Relaxed structures from a DFT study of these cases:
- P on Si's site with added H near the interface of SiO2 on Si(001)
- P on Si's site near the interface of SiO2 on Si(001)

They can include metastable forms and reference structures, such as a clean host or a free molecule. Learned potentials proposed many of the starting structures, and made any amorphous part.

A periodic cell (H7O86PSi165), relaxed in r2SCAN:
259
Lattice="12.1738 0 0 0 12.1738 0 -0.3008 0.1299 29.8115" pbc="T T T"
O 0.975 8.321 0.005
O 5.979 6.065 0.104
Si 9.364 11.244 0.111
O 3.818 1.381 0.214
Si 2.47 8.945 0.407
Si 2.267 0.917 0.541
O 10.421 10.083 0.484
Si 4.49 5.547 0.638
Si 11.735 7.672 0.634
Si 7.119 10.56 0.633
Si 5.296 1.917 0.698
Si 11.915 3.904 0.733
Si 7.467 6.613 0.672
Si 9.567 3.279 0.892
O 9.886 0.302 1.007
Si 2.327 10.975 1.687
Si 3.527 7.334 1.828
Si 6.118 0.076 1.927
Si 7.211 8.582 1.936
Si 10.913 9.425 1.927
Si 1.122 2.428 1.951
Si 8.421 4.96 2.034
Si 12.108 5.862 1.985
Si 4.827 3.731 2.071
Si 9.668 1.388 2.216
Si 5.336 8 3.247
Si 0.519 10.406 3.173
Si 4.176 11.56 3.151
Si 2.925 3.135 3.318
Si 1.771 6.634 3.263
Si 9.047 9.082 3.336
Si 7.813 0.68 3.433
Si 11.587 1.774 3.45
Si 6.65 4.278 3.409
Si 10.253 5.547 3.389
Si 3.541 1.218 4.574
Si 1.128 8.535 4.556
Si 4.759 9.802 4.625
Si 10.879 3.669 4.694
Si 2.374 4.912 4.725
Si 6.007 6.168 4.651
Si 8.445 10.953 4.671
Si -0.045 12.103 4.728
Si 7.209 2.473 4.785
Si 9.657 7.332 4.767
Si 1.77 0.608 6.039
Si 5.338 1.827 6.019
Si 0.524 4.301 6.043
Si 4.209 5.529 6.042
Si 11.523 7.946 6.037
Si 2.939 9.16 5.968
Si 6.6 10.357 6.014
Si 10.267 11.538 6.05
Si 9.064 3.07 6.08
Si 7.816 6.719 6.077
Si 9.646 1.213 7.387
Si 1.135 2.469 7.392
Si 4.781 3.67 7.375
Si 8.455 4.889 7.443
Si -0.048 6.109 7.415
Si 3.581 7.367 7.37
Si 7.214 8.549 7.415
Si 10.884 9.741 7.428
Si 2.358 10.96 7.388
Si 5.979 12.182 7.378
Si 7.814 0.612 8.735
Si 11.466 1.813 8.745
Si 2.975 3.068 8.745
Si 1.784 6.731 8.744
Si 6.599 4.269 8.757
Si 10.315 5.485 8.81
Si 5.396 7.935 8.77
Si 9.052 9.116 8.78
Si 0.533 10.386 8.767
Si 4.171 11.564 8.756
Si 3.556 1.235 10.099
Si 7.213 2.442 10.099
P 10.816 3.592 10.082
Si 2.439 4.91 10.086
Si 5.992 6.09 10.137
Si 1.125 8.539 10.106
Si 4.786 9.757 10.124
Si 8.438 10.977 10.108
Si -0.069 12.216 10.144
H -0.104 5.725 10.25
Si 9.654 7.287 10.173
Si 0.455 4.55 11.258
Si 1.736 0.699 11.504
Si 5.383 1.843 11.455
Si 9.035 3.064 11.464
Si 4.19 5.492 11.54
Si 7.812 6.684 11.514
Si 11.484 7.941 11.489
Si 2.946 9.143 11.453
Si 6.609 10.392 11.47
Si 10.252 11.625 11.466
Si 9.697 1.292 12.836
Si 1.127 2.609 12.782
Si 7.188 8.55 12.802
Si 10.832 9.782 12.782
Si 2.327 10.979 12.767
Si 5.994 12.223 12.834
Si 4.806 3.634 12.863
Si 8.467 4.872 12.911
Si -0.032 6.152 12.876
Si 3.532 7.35 12.866
Si 8.991 9.205 14.131
Si 0.503 10.339 14.098
Si 4.134 11.561 14.137
Si 7.827 0.758 14.163
Si 11.529 1.926 14.191
Si 3.002 3.023 14.245
Si 10.36 5.517 14.217
Si 5.373 7.981 14.178
Si 6.591 4.217 14.277
Si 1.756 6.703 14.293
Si 8.37 11.077 15.441
Si -0.096 12.175 15.415
Si 5.987 6.161 15.493
Si 9.716 7.412 15.454
Si 3.575 1.126 15.613
Si 10.93 3.706 15.646
Si 2.517 4.882 15.616
Si 1.055 8.565 15.574
Si 4.772 9.791 15.558
Si 7.158 2.396 15.76
Si 7.945 6.594 16.668
Si 10.285 11.456 16.721
Si 1.775 0.122 16.81
Si 2.83 9.373 16.834
Si 6.439 10.94 16.782
Si 8.9 3.556 16.901
Si 0.687 4.331 16.939
Si 11.254 8.477 16.899
Si 5.527 1.062 16.993
Si 4.319 5.57 17.027
O 8.301 5.067 17.146
O 10.737 9.975 17.263
O 2.333 10.846 17.339
O 0.398 5.795 17.596
H 4.819 4.36 17.747
H 10.037 0.17 17.889
O 7.837 7.622 17.93
O 1.256 0.787 18.204
O 1.039 3.376 18.22
O 3.064 8.432 18.173
O 6.892 10.169 18.176
O 9.245 3.108 18.442
O 11.349 7.858 18.41
Si 4.143 7.309 18.66
Si 11.717 6.356 18.846
Si 7.025 8.688 18.825
O 10.378 5.479 19
O 5.529 8.095 18.977
Si 1.583 2.108 19.059
Si 4.608 1.357 19.202
O 3.196 2.198 19.247
Si 9.678 4.158 19.609
O 4.336 12.03 19.804
O 3.714 6.72 20.137
O 5.625 2.147 20.19
O 0.436 6.336 20.174
O 7.829 8.827 20.216
O 8.403 4.646 20.445
O 0.792 1.985 20.467
O 10.77 3.43 20.515
H 2.142 11.007 20.576
O 6.069 5.728 20.798
Si 3.469 11.396 21.047
O 10.592 0.881 21.142
O 8.003 1.482 21.074
H 2.411 7.974 21.104
O 8.716 11.155 21.133
Si 11.541 2.204 21.198
Si 4.702 6.362 21.393
Si 6.552 2.037 21.51
Si 7.267 4.932 21.531
Si 8.124 9.707 21.541
Si 9.11 0.452 21.651
Si 0.547 6.936 21.666
O 4.217 10.108 21.68
O 1.73 8.028 21.783
O 6.725 3.524 22.127
O 11.326 7.643 22.055
O 3.345 0.357 22.199
O 5.062 7.706 22.203
O 4.001 5.247 22.327
O 6.728 9.826 22.336
O 9.204 9.036 22.517
O 5.863 1.075 22.629
O 0.78 5.664 22.64
Si 5.238 9.265 22.594
O 11.778 2.648 22.736
O 7.774 5.847 22.77
Si 4.337 1.137 23.203
O 3.901 2.687 23.167
O 9.965 4.569 23.205
Si 10.398 8.234 23.222
O 9.022 0.548 23.267
Si 3.876 4.232 23.582
Si 10.997 3.512 23.862
Si 8.954 5.652 23.862
O 9.742 7.037 24.106
Si 1.076 5.303 24.178
O 11.294 9.146 24.224
O 4.977 9.43 24.194
O 2.456 4.495 24.294
O 11.292 0.235 24.462
Si 9.844 0.936 24.594
O 4.245 0.45 24.675
O -0.095 4.328 24.745
O 5.045 4.51 24.677
O 10.095 2.523 24.764
O 1.144 6.668 25.025
O 1.695 11.992 24.959
O 4.801 7.049 25.131
O 8.386 5.111 25.266
Si 5.431 8.503 25.449
O 7.059 8.487 25.599
Si 0.219 12.155 25.604
Si 11.18 9.375 25.833
Si 3.087 12.274 25.754
O 9.057 0.44 25.892
Si 4.944 5.616 25.857
O 9.586 9.423 26.091
O -0.245 10.748 26.3
Si 1.118 7.373 26.476
O 2.26 8.521 26.503
O 0.314 1.315 26.564
O 11.863 8.131 26.636
Si 8.07 9.258 26.613
O 2.911 1.392 26.726
Si 7.747 5.069 26.742
O 3.312 11.003 26.724
O 3.674 5.247 26.766
O 6.278 5.741 26.75
O 7.45 10.743 26.812
O 4.819 8.971 26.879
O 7.456 3.546 27.181
Si 8.274 12.086 27.181
Si 3.324 9.478 27.254
Si 1.558 1.923 27.454
O 1.75 3.544 27.616
O 1.382 6.203 27.587
O 7.267 1.027 27.759
Si 2.475 5.003 27.81
O 8.731 5.866 27.759
O 8.17 8.464 28.017
Si 7.284 2.509 28.401
O 9.321 11.716 28.357
Si 8.74 7.146 28.788
O 3.022 9.383 28.845
O 1.275 1.204 28.882
H -0.156 4.272 29.136
O 5.892 2.607 29.241
H 6.032 10.471 29.201
O 8.562 2.789 29.346
O 3.159 5.153 29.275
O 10.27 7.417 29.322

A periodic cell (H7O86PSi165), relaxed in r2SCAN:
259
Lattice="12.1738 0 0 0 12.1738 0 -0.3008 0.1299 29.8115" pbc="T T T"
O 5.972 6.091 0.101
Si 9.358 11.274 0.104
O 3.812 1.415 0.201
Si 2.457 8.97 0.394
Si 2.263 0.948 0.531
O 10.414 10.107 0.46
Si 4.484 5.57 0.636
Si 11.725 7.702 0.625
Si 7.11 10.595 0.619
Si 5.289 1.945 0.695
Si 11.91 3.931 0.723
Si 7.461 6.638 0.667
Si 9.562 3.3 0.884
O 9.884 0.319 1.016
Si 2.326 11.01 1.666
Si 3.509 7.361 1.808
Si 6.111 0.104 1.925
Si 1.117 2.458 1.942
Si 7.202 8.618 1.92
Si 10.906 9.463 1.91
Si 8.412 4.982 2.026
Si 12.102 5.892 1.973
Si 4.821 3.756 2.07
Si 9.664 1.415 2.216
Si 0.516 10.458 3.142
Si 4.166 11.589 3.146
Si 5.311 8.043 3.213
Si 2.916 3.163 3.315
Si 1.762 6.666 3.252
Si 9.038 9.134 3.319
Si 7.805 0.715 3.432
Si 11.583 1.81 3.445
Si 6.643 4.307 3.406
Si 10.245 5.58 3.374
Si 1.133 8.596 4.51
Si 3.536 1.245 4.571
Si 5.965 6.215 4.607
Si 4.751 9.828 4.619
Si 10.873 3.706 4.686
Si 2.357 4.941 4.72
Si 9.646 7.377 4.735
Si 8.448 10.996 4.679
Si -0.047 12.14 4.72
Si 7.205 2.505 4.788
Si 1.768 0.633 6.035
Si 5.331 1.856 6.02
Si 0.509 4.341 6.045
Si 4.197 5.55 6.032
Si 7.763 6.792 6.003
Si 11.524 8.037 5.967
Si 2.93 9.178 5.963
Si 6.591 10.398 6.005
Si 9.062 3.115 6.076
Si 10.271 11.605 6.062
Si 8.371 4.971 7.339
Si -0.071 6.216 7.325
Si 5.984 0.043 7.379
Si 9.667 1.286 7.42
Si 1.137 2.497 7.384
Si 4.777 3.697 7.379
Si 3.558 7.369 7.375
Si 7.193 8.589 7.401
Si 10.882 9.784 7.413
Si 2.359 10.975 7.384
Si 10.188 5.74 8.575
Si 7.82 0.661 8.737
Si 2.972 3.068 8.745
Si 6.605 4.303 8.746
Si 1.742 6.714 8.737
Si 11.536 1.783 8.774
Si 5.382 7.949 8.764
Si 9.027 9.203 8.76
Si 0.553 10.342 8.759
Si 4.178 11.576 8.751
H 10.605 4.565 9.39
Si 3.586 1.24 10.106
Si 7.263 2.493 10.099
Si 2.352 4.88 10.097
Si 5.969 6.1 10.132
Si 9.606 7.376 10.117
Si 1.134 8.513 10.1
Si 4.786 9.768 10.122
Si 8.432 11.029 10.109
Si -0.038 12.157 10.125
P 11.167 2.918 10.693
Si 11.47 7.913 11.448
Si 1.766 0.648 11.496
Si 5.428 1.849 11.455
Si 9.07 3.038 11.538
Si 0.625 4.215 11.545
Si 4.152 5.477 11.524
Si 7.811 6.683 11.495
Si 2.953 9.124 11.451
Si 6.614 10.395 11.468
Si 10.27 11.617 11.466
Si -0.052 6.08 12.796
Si 7.19 8.541 12.794
Si 10.831 9.749 12.775
Si 2.34 10.945 12.783
Si 6.003 12.213 12.845
Si 9.664 1.243 12.886
Si 4.816 3.625 12.862
Si 8.472 4.875 12.908
Si 3.536 7.332 12.86
Si 1.245 2.446 12.959
Si 8.993 9.175 14.133
Si 0.501 10.309 14.099
Si 4.149 11.534 14.148
Si 7.821 0.69 14.216
Si 11.508 1.883 14.231
Si 10.366 5.494 14.205
Si 1.737 6.663 14.241
Si 5.38 7.962 14.175
Si 3.1 2.971 14.343
Si 6.602 4.206 14.274
Si -0.09 12.136 15.441
Si 5.993 6.144 15.493
Si 9.73 7.384 15.451
Si 8.369 11.015 15.484
Si 2.517 4.867 15.611
Si 1.057 8.517 15.557
Si 4.787 9.764 15.568
Si 3.621 1.067 15.671
Si 10.932 3.691 15.654
Si 7.16 2.369 15.765
Si 7.953 6.573 16.667
Si 10.291 11.417 16.745
Si 1.787 0.075 16.832
Si 2.838 9.323 16.825
Si 6.448 10.898 16.823
Si 8.896 3.535 16.903
Si 0.693 4.304 16.937
Si 11.266 8.443 16.9
Si 5.564 1.025 17.035
Si 4.319 5.552 17.021
O 8.296 5.045 17.149
O 10.76 9.94 17.278
O 2.319 10.784 17.339
O 0.427 5.761 17.617
H 4.805 4.322 17.717
H 10.045 0.129 17.914
O 7.852 7.608 17.926
O 1.28 0.733 18.235
O 1.04 3.32 18.196
O 3.077 8.393 18.169
O 6.876 10.136 18.227
O 9.237 3.084 18.443
O 11.364 7.823 18.409
Si 4.15 7.27 18.666
Si 7.033 8.646 18.846
Si 11.726 6.323 18.852
O 10.383 5.448 18.983
O 5.543 8.039 18.992
Si 1.592 2.075 19.062
Si 4.617 1.346 19.221
O 3.203 2.186 19.251
Si 9.676 4.138 19.605
O 4.338 12.019 19.817
O 3.71 6.69 20.143
O 5.619 2.146 20.216
O 0.422 6.304 20.193
O 7.847 8.778 20.233
O 8.406 4.639 20.441
O 0.795 1.972 20.469
O 10.768 3.411 20.512
H 2.134 11.017 20.589
O 6.066 5.704 20.807
O 10.595 0.864 21.141
O 8.004 1.464 21.07
H 2.413 7.943 21.094
O 8.718 11.136 21.115
Si 3.466 11.389 21.057
Si 11.542 2.189 21.197
Si 4.702 6.344 21.401
Si 6.562 2.029 21.525
Si 7.277 4.923 21.536
Si 8.128 9.69 21.541
Si 9.111 0.431 21.642
Si 0.544 6.926 21.675
O 4.206 10.09 21.675
O 1.731 8.015 21.77
O 6.751 3.514 22.142
O 11.329 7.648 22.062
O 3.357 0.348 22.212
O 5.065 7.695 22.199
O 3.998 5.239 22.341
O 6.723 9.82 22.319
O 9.205 9.042 22.535
O 5.874 1.072 22.648
Si 5.235 9.256 22.586
O 11.778 2.642 22.733
O 0.776 5.661 22.656
O 7.784 5.851 22.765
Si 4.346 1.133 23.215
O 3.905 2.682 23.178
O 9.974 4.578 23.201
Si 10.403 8.239 23.232
O 9.019 0.52 23.258
Si 3.873 4.226 23.598
Si 10.995 3.508 23.855
Si 8.961 5.657 23.861
O 9.749 7.04 24.114
Si 1.071 5.295 24.193
O 11.3 9.153 24.231
O 4.976 9.432 24.184
O 2.452 4.489 24.308
O 11.287 0.238 24.46
Si 9.835 0.931 24.582
O 4.251 0.451 24.687
O 10.076 2.52 24.741
O 5.042 4.508 24.692
O -0.099 4.313 24.751
O 1.132 6.66 25.039
O 1.693 12.005 24.957
O 4.808 7.055 25.122
O 8.386 5.117 25.262
Si 5.432 8.511 25.441
O 7.06 8.502 25.591
Si 0.216 12.168 25.602
Si 11.18 9.389 25.839
Si 3.083 12.284 25.757
O 9.043 0.448 25.882
Si 4.944 5.627 25.86
O 9.584 9.441 26.091
O -0.244 10.762 26.304
Si 1.113 7.383 26.482
O 2.257 8.528 26.492
O 0.309 1.333 26.555
O 11.86 8.145 26.643
Si 8.067 9.274 26.609
O 2.906 1.405 26.724
Si 7.748 5.083 26.739
O 3.304 11.013 26.725
O 3.671 5.274 26.769
O 6.279 5.756 26.75
O 7.444 10.758 26.813
O 4.815 8.979 26.869
O 7.455 3.561 27.178
Si 3.32 9.485 27.245
Si 8.261 12.106 27.175
Si 1.552 1.943 27.446
O 1.746 3.564 27.603
O 1.38 6.223 27.602
O 7.251 1.045 27.748
Si 2.473 5.019 27.812
O 8.732 5.883 27.755
O 8.162 8.479 28.011
Si 7.279 2.525 28.396
O 9.314 11.755 28.351
Si 8.734 7.163 28.783
O 3.017 9.392 28.834
O 1.264 1.232 28.875
H -0.161 4.296 29.126
O 5.889 2.632 29.239
H 6.021 10.516 29.187
O 8.558 2.797 29.341
O 3.157 5.158 29.276
O 10.262 7.44 29.315
O 0.659 8.485 29.801

A periodic cell (H7O86PSi165), relaxed in r2SCAN:
259
Lattice="12.1738 0 0 0 12.1738 0 -0.3008 0.1299 29.8115" pbc="T T T"
O 0.974 8.331 0.004
O 5.979 6.08 0.104
Si 9.361 11.242 0.108
O 3.823 1.387 0.213
Si 2.469 8.955 0.408
Si 2.273 0.922 0.542
O 10.428 10.1 0.503
Si 4.491 5.558 0.64
Si 11.735 7.681 0.637
Si 7.12 10.558 0.636
Si 5.303 1.921 0.696
Si 11.919 3.913 0.739
Si 7.467 6.625 0.676
Si 9.57 3.295 0.899
O 9.857 0.327 0.978
Si 2.325 10.982 1.692
Si 3.527 7.346 1.827
Si 6.123 0.079 1.928
Si 1.125 2.432 1.95
Si 7.22 8.59 1.95
Si 10.918 9.429 1.941
Si 8.422 4.977 2.037
Si 12.111 5.873 1.987
Si 4.836 3.736 2.065
Si 9.666 1.393 2.208
Si 4.181 11.565 3.149
Si 5.335 8.01 3.247
Si 0.525 10.401 3.185
Si 2.935 3.139 3.309
Si 1.771 6.657 3.261
Si 7.816 0.686 3.437
Si 11.586 1.765 3.439
Si 6.653 4.288 3.411
Si 10.251 5.57 3.389
Si 9.058 9.083 3.358
Si 3.543 1.221 4.568
Si 1.1 8.529 4.582
Si 4.757 9.809 4.629
Si 10.874 3.674 4.663
Si 2.381 4.923 4.698
Si 6.004 6.178 4.652
Si 8.457 10.966 4.684
Si -0.041 12.104 4.728
Si 7.209 2.481 4.787
Si 9.699 7.348 4.798
Si 1.777 0.605 6.033
Si 5.334 1.834 6.018
Si 0.538 4.274 5.981
Si 4.204 5.532 6.042
Si 2.932 9.159 5.964
Si 6.601 10.368 6.014
Si 9.07 3.077 6.074
Si 7.821 6.741 6.062
Si 11.569 7.852 6.12
Si 10.28 11.55 6.069
Si 9.662 1.24 7.408
Si 1.141 2.475 7.363
Si 4.767 3.671 7.379
Si 8.401 4.891 7.42
Si 3.593 7.377 7.37
Si 7.218 8.561 7.414
Si 10.9 9.721 7.404
Si 2.363 10.962 7.38
Si 5.984 12.194 7.378
Si 0.025 5.87 7.594
H 0.42 4.557 8.612
Si 7.819 0.632 8.735
Si 11.491 1.889 8.749
Si 2.949 3.085 8.735
Si 0.521 10.423 8.749
Si 4.172 11.576 8.75
Si 6.577 4.271 8.761
Si 10.213 5.513 8.785
Si 1.809 6.792 8.77
Si 5.402 7.945 8.77
Si 9.059 9.143 8.764
Si -0.08 0.08 10.128
Si 3.571 1.258 10.087
Si 7.238 2.461 10.104
P 10.885 3.702 10.111
Si 2.345 4.912 10.084
Si 5.965 6.091 10.139
Si 1.125 8.592 10.1
Si 4.785 9.769 10.12
Si 8.438 10.99 10.102
Si 9.61 7.309 10.163
Si 1.755 0.669 11.482
Si 5.399 1.853 11.454
Si 9.073 3.102 11.466
Si 0.549 4.287 11.455
Si 4.142 5.484 11.527
Si 7.786 6.686 11.523
Si 11.476 7.936 11.453
Si 2.949 9.151 11.456
Si 6.609 10.399 11.466
Si 10.257 11.626 11.459
Si 9.688 1.295 12.826
Si -0.059 6.107 12.806
Si 7.173 8.556 12.805
Si 10.828 9.768 12.775
Si 2.333 10.972 12.78
Si 5.994 12.227 12.832
Si 1.167 2.485 12.886
Si 4.808 3.643 12.856
Si 8.448 4.876 12.918
Si 3.528 7.348 12.856
Si 8.984 9.203 14.127
Si 0.497 10.329 14.095
Si 4.139 11.561 14.143
Si 7.825 0.76 14.162
Si 11.492 1.906 14.224
Si 10.346 5.518 14.2
Si 1.73 6.69 14.243
Si 5.36 7.983 14.18
Si 3.042 3.02 14.282
Si 6.58 4.222 14.284
Si 9.713 7.409 15.449
Si 8.366 11.076 15.44
Si -0.105 12.155 15.429
Si 5.978 6.166 15.496
Si 3.581 1.108 15.635
Si 10.92 3.718 15.647
Si 2.501 4.894 15.605
Si 1.043 8.542 15.558
Si 4.767 9.789 15.564
Si 7.152 2.397 15.759
Si 7.939 6.594 16.667
Si 10.274 11.443 16.733
Si 1.768 0.106 16.819
Si 2.821 9.352 16.826
Si 6.437 10.936 16.785
Si 8.889 3.557 16.902
Si 0.683 4.327 16.935
Si 11.248 8.466 16.897
Si 5.533 1.059 17.005
Si 4.304 5.574 17.022
O 8.29 5.068 17.147
O 10.729 9.962 17.265
O 2.304 10.818 17.33
O 0.404 5.787 17.603
H 4.787 4.347 17.725
H 10.029 0.155 17.902
O 7.84 7.627 17.926
O 1.262 0.768 18.218
O 1.039 3.355 18.201
O 3.055 8.421 18.169
O 6.892 10.168 18.179
O 9.237 3.106 18.44
O 11.35 7.849 18.407
Si 4.138 7.304 18.662
Si 11.716 6.348 18.849
Si 7.023 8.685 18.825
O 10.376 5.472 18.99
O 5.527 8.092 18.966
Si 1.584 2.1 19.059
Si 4.609 1.356 19.21
O 3.196 2.198 19.246
Si 9.674 4.156 19.607
O 4.333 12.028 19.804
O 3.713 6.72 20.14
O 5.624 2.147 20.197
O 0.428 6.327 20.179
O 7.824 8.823 20.217
O 8.402 4.649 20.443
O 0.791 1.989 20.466
O 10.768 3.428 20.509
H 2.139 11.011 20.582
O 6.067 5.728 20.798
O 10.592 0.881 21.141
O 8.005 1.484 21.076
H 2.412 7.963 21.103
O 8.714 11.155 21.126
Si 3.467 11.396 21.051
Si 11.539 2.205 21.198
Si 4.703 6.361 21.397
Si 6.555 2.039 21.516
Si 7.268 4.934 21.533
Si 8.122 9.708 21.541
Si 9.11 0.45 21.651
Si 0.544 6.936 21.669
O 4.215 10.107 21.68
O 1.724 8.031 21.773
O 6.729 3.526 22.129
O 11.323 7.644 22.054
O 3.349 0.36 22.2
O 5.064 7.708 22.201
O 4 5.248 22.33
O 6.726 9.83 22.335
O 9.204 9.04 22.515
O 5.867 1.077 22.634
O 0.78 5.667 22.644
Si 5.237 9.267 22.596
O 11.775 2.655 22.733
O 7.774 5.852 22.769
Si 4.34 1.139 23.207
O 3.904 2.689 23.166
O 9.963 4.576 23.204
Si 10.397 8.238 23.223
O 9.024 0.541 23.266
Si 3.875 4.234 23.587
Si 10.994 3.516 23.861
Si 8.952 5.657 23.864
O 9.741 7.042 24.106
Si 1.075 5.304 24.183
O 11.295 9.151 24.221
O 4.976 9.432 24.194
O 2.453 4.493 24.294
O 11.299 0.244 24.457
Si 9.847 0.936 24.592
O 4.248 0.453 24.677
O -0.099 4.33 24.745
O 5.043 4.511 24.68
O 10.089 2.525 24.757
O 1.145 6.669 25.028
O 1.698 11.996 24.959
O 4.802 7.051 25.128
O 8.383 5.117 25.266
Si 5.431 8.505 25.45
O 7.058 8.488 25.596
Si 0.222 12.161 25.604
Si 11.179 9.38 25.832
Si 3.089 12.278 25.756
O 9.067 0.437 25.892
Si 4.943 5.619 25.86
O 9.584 9.426 26.084
O -0.246 10.754 26.296
Si 1.118 7.378 26.479
O 2.26 8.525 26.502
O 0.317 1.32 26.564
O 11.862 8.136 26.634
Si 8.069 9.262 26.61
O 2.913 1.398 26.724
Si 7.747 5.075 26.745
O 3.315 11.007 26.723
O 3.671 5.253 26.765
O 6.277 5.744 26.752
O 7.447 10.749 26.801
O 4.818 8.972 26.879
O 7.458 3.55 27.177
Si 8.281 12.084 27.18
Si 3.324 9.482 27.255
Si 1.561 1.928 27.456
O 1.751 3.549 27.616
O 1.381 6.208 27.589
O 7.288 1.032 27.764
Si 2.475 5.008 27.814
O 8.73 5.876 27.76
O 8.17 8.472 28.015
O 9.326 11.692 28.349
Si 7.294 2.516 28.402
Si 8.739 7.156 28.791
O 3.02 9.391 28.844
O 1.281 1.206 28.882
H -0.157 4.278 29.14
O 5.899 2.606 29.236
H 6.028 10.463 29.208
O 8.568 2.816 29.345
O 3.161 5.161 29.275
O 10.269 7.43 29.322
